[PBEsol] Mg-La-Zn compound Mg2LaZn2, (100) film, ca. 9 Å thick, in the ordered crystal's own setting, outermost La sites occupied by Y: calculated band gap = 0.00 eV
[HSE06+D3] Zr2Sn2S7Se (space group Pm), sheet, 1 layer: calculated band gap = 1.16 eV
[PBEsol] Ta-Ir compound TaIr2, (010) film, thickness ~12 Å, Au replacing the outermost Ir atoms: calculated band gap = 0.00 eV
[r2SCAN+rVV10] Ge1 S1 Se3 Zr1 (space group No. 1): calculated band gap = 0.00 eV
[LDA] Ru-Co-Ni compound RuCoNi (space group No. 12), (100) surface, film 20.9 angstroms in thickness: calculated band gap = 0.00 eV
[HISS] barium palladium arsenide BaPdAs (space group No. 187), (11-20) surface, film 6.5 angstroms in thickness: calculated band gap = 0.00 eV
[HSE06] Ta-Mn-Co compound TaMnCo2 (space group No. 225): calculated band gap = 0.00 eV
[HSE06] lanthanum cobalt palladium phosphide LaCoPdP2 (space group No. 129), (110) surface, film 6.2 angstroms in thickness: calculated band gap = 0.00 eV